Simulation summary

A two-dimensional structure of GeSb2Se2Te2 (+1.5% biaxial strain in its plane) was studied in TPSS (remark: doubtful), where its ionization energy equals 5.85 eV.
Within LDA, a two-dimensional structure of As2Se3 (+1.6% uniaxial strain along a shortest lattice vector, other dimensions held) is found to have an ionization energy of 5.47 eV.
Within PBE+rVV10L, a two-dimensional structure of ordered TiSe1.5S0.5 (+1.5% biaxial strain in its plane) is found to have an ionization energy of 6.26 eV.
Within PBEsol, a two-dimensional structure of CdF2 is found to have an ionization energy of 8.69 eV.